First-principles data

Within r2SCAN meta-GGA, Hf2RuIr [#123] is found to have a heat of formation of -0.90 eV/atom.

LiAcPH [P4/nmm] was studied in r2SCAN meta-GGA, where its ΔE_hull equals 0.0 meV atom⁻¹, its cohesive energy equals 3.82 eV/atom, its density equals 5.96 g/cm^3 and its ΔEf with SOC equals -1.112 eV/atom.

alpha-indium(III) iodate was studied in r2SCAN meta-GGA, where its electron occupation of the 2p subshell per oxygen atom equals 4.9 and its DOS-weighted average of E − E_VBM over occupied O 2p states equals -1.96 eV.

RbAg2VCl8 [#2] was studied in r2SCAN+rVV10, where its electron mass 22° off the [011] direction equals 1.8 m_0, its electron mass 18° off the [01−1] direction equals 14 m_0 and its me* at 18° from the (100) plane normal equals 32 m_0.

La2Y2Rh3 [I213] was studied in r2SCAN meta-GGA, where its main component Vzz of the EFG tensor at Rh equals 11.3 ×10²¹ V/m² and its ηQ(Rh) equals 0.80.

Within r2SCAN meta-GGA, Y2Al2SnSi [#38] is found to have a reflectance dip wavelength of 440 nm and a R at the reflectance dip of 52 %.

C8H11N5O4 [P-1] was studied in r2SCAN+rVV10, where its me* at 27° from the (100) plane normal equals 4.5 m_0 and its electron mass 2° off the [11−1] direction equals 8.5 m_0.

Within r2SCAN meta-GGA, MgCu5Zn2 [#71] is found to have an electron occupation of the 3d subshell per copper atom of 9.8, a normalized first moment of the occupied Cu 3d projected density of states about EF of -3.08 eV, an electron occupation of the 3d subshell per zinc atom of 10 and a normalized first moment of the occupied Zn 3d projected density of states about EF of -7.72 eV.

BaCuRuO5 [P-1] was studied in r2SCAN meta-GGA, where its magnetic moment per atom equals 0.12 μB/atom.

Within r2SCAN+rVV10, PbBi2O4 [#12] is found to have a hole density-of-states effective mass of 2.7 m_0, a valence-band effective DOS at 300 K of 1.1e+20 cm⁻³ and an energy offset between the first and second valence bands of 0.01 eV.

ReTc2Se4 [#1] was studied in r2SCAN meta-GGA, where its Drude plasma energy ħΩ_p equals 0.45 eV, its root mean square (RMS) electron velocity on the Fermi surface equals 1.18 ×10⁵ m/s, its λ × ρ0 equals 313 ×10⁻¹⁶ Ω m², its lowest free-carrier plasma energy equals 0.34 eV, its plasma frequency along the direction where it is highest equals 0.52 eV and its ρλ product along the best axis equals 248 ×10⁻¹⁶ Ω m².

Within r2SCAN meta-GGA, HfPt6Al [#123] is found to have an unscreened Drude plasma frequency ħω_p of 3.55 eV, a lowest volume plasmon energy Ep of 21.39 eV, a solar absorptance at zero transmittance of 44 %, a fraction of daylight transmitted by a 10-nm-thick film of 15 %, a hyperbolic window width of 0.00 eV and an interband ε2 averaged over 800–2500 nm of 22.

Within r2SCAN meta-GGA, Sc3Ru2Ga [P4/mmm] is found to have a main component Vzz of the EFG tensor at Ru of 1.89 ×10²¹ V/m², a ηQ(Ru) of 0.00, a magnitude of the Ru quadrupole coupling constant of 21.0 MHz, a maximum ruthenium nuclear quadrupole resonance (NQR) frequency of 6.30 MHz, a main component Vzz of the EFG tensor at Ga of -2.82 ×10²¹ V/m² and a ηQ(Ga) of 0.00.

Within r2SCAN meta-GGA, Ba2Mn2As2O [#12] is found to have an electron occupation of the 4p subshell per arsenic atom of 4.6, a DOS-weighted average of E − E_VBM over occupied As 4p states of -2.12 eV, an electron occupation of the 2p subshell per oxygen atom of 5.2 and a DOS-weighted average of E − E_VBM over occupied O 2p states of -4.21 eV.

MgCu8Sn3 [#156] was studied in r2SCAN meta-GGA, where its volume-normalised absorption cross-section of a small spherical particle in water over 400–700 nm equals 12 μm²/μm³ and its volume-normalised absorption cross-section of a small spherical particle in water over 700–1350 nm equals 2.5 μm²/μm³.

ScMn4Pd15 [P4/mmm] was studied in r2SCAN meta-GGA, where its V/N equals 15.0 Å3/atom.

La3AgGeS7 [P63] was studied in r2SCAN meta-GGA, where its pressure derivative of the band gap equals -14.0 meV/GPa, its computed V(dE_g/dV) equals 0.91 eV and its K equals 64.9 GPa.

Within r2SCAN meta-GGA, Ni14RhPt [#38] is found to have an average QTAIM atomic volume of Ni of 10.7 Å³, an average QTAIM atomic volume of Rh of 13.8 Å³ and an average QTAIM atomic volume of Pt of 15.8 Å³.

Within r2SCAN meta-GGA, SrCuAl3 [I4mm] is found to have a heat of formation of -0.30 eV/atom.

LiGaTeS [#9] was studied in r2SCAN meta-GGA, where its electron effective mass at 8° from the c axis equals 0.37 m_0, its electron effective mass along [010] equals 0.59 m_0 and its me* at 8° from the (100) plane normal equals 1.1 m_0.

Within r2SCAN+rVV10, Cs3Tl2Br5Cl2 [#139] is found to have a DOS at EF of 0.17 per eV per atom.

C16H28N2O16S2 [#2] was studied in r2SCAN+rVV10, where its electron occupation of the 2p subshell per nitrogen atom equals 3.9, its DOS-weighted average of E − E_VBM over occupied N 2p states equals -7.49 eV, its electron occupation of the 3p subshell per sulfur atom equals 1.5 and its DOS-weighted average of E − E_VBM over occupied S 3p states equals -6.99 eV.

Within r2SCAN+rVV10, CrMo2Te2Se4 [#7] is found to have a V/N of 22.2 Å3/atom.

La2MnIr4Ge3 [#115] was studied in r2SCAN meta-GGA, where its average QTAIM atomic volume of La equals 20.2 Å³, its average QTAIM atomic volume of Mn equals 12.0 Å³, its average QTAIM atomic volume of Ir equals 22.4 Å³ and its average QTAIM atomic volume of Ge equals 14.9 Å³.

Within r2SCAN meta-GGA, ordered Sr0.75Ca0.25 [#123] is found to have a shortest Sr–Ca bond length of 4.11 Å and a Sr–Sr nearest-neighbor distance of 4.23 Å.

Within HSE06 hybrid DFT, CaNi2O4 [#62] is found to have a computed electronic band gap of 0.00 eV.

Within r2SCAN meta-GGA, Mg4Rh5Sn [#123] is found to have a heat of formation of -0.52 eV/atom.

Ba2MgAgAu [#129] was studied in r2SCAN meta-GGA, where its B0 equals 25 GPa.

Li2ScGaCl6 [R3] was studied in r2SCAN meta-GGA, where its electron mass m* in the basal (ab) plane equals 6.8 m_0 and its electron effective mass along the c axis equals 6.1 m_0.

CoBr3 (cobalt tribromide) [#12] was studied in r2SCAN+U+rVV10, where its Drude plasma energy ħΩ_p equals 1.60 eV, its root mean square (RMS) electron velocity on the Fermi surface equals 1.74 ×10⁵ m/s, its λ × ρ0 equals 35.9 ×10⁻¹⁶ Ω m², its lowest free-carrier plasma energy equals 1.31 eV, its plasma frequency along the direction where it is highest equals 1.88 eV and its ρλ product along the best axis equals 27.9 ×10⁻¹⁶ Ω m².

Within r2SCAN meta-GGA, ZrFe6Sn6 [#191] is found to have an ε″ (interband, 0.5 eV) of 56, an ε″ (interband, 0.75 eV) of 53, an ε″ (interband, 1 eV) of 39, an ε″ (interband, 1.25 eV) of 28, an ε″ (interband, 1.5 eV) of 29 and an ε″ (interband, 2 eV) of 26.

MgAg4Ga2 [I4/mmm] was studied in r2SCAN meta-GGA, where its ε″ (interband, 0.5 eV) equals 109, its ε″ (interband, 0.75 eV) equals 90, its ε″ (interband, 1 eV) equals 41, its ε″ (interband, 1.25 eV) equals 42, its ε″ (interband, 1.5 eV) equals 37 and its ε″ (interband, 2 eV) equals 17.